Calculated properties

| crystal | case | theory | remark | E_slab+ads − E_slab − E_ads,free [eV] |
|---|---|---|---|---|
| tricarbonyl(2,3-dimethylbutadiene)ruthenium adsorbed on diamond(100)-(2×1), with one H on each dimer atom | molecular adsorption, coverage 0.99 nm⁻² | ωB97M-V//r²SCAN+rVV10 | not checked against measurements | -0.65 |
| SiPh(OMe)3 adsorbed on β-Si3N4(0001) with 6.0 F and 6.0 NH per nm² | molecular adsorption, coverage 0.67 nm⁻² | r²SCAN+rVV10 | not checked against measurements | -0.81 |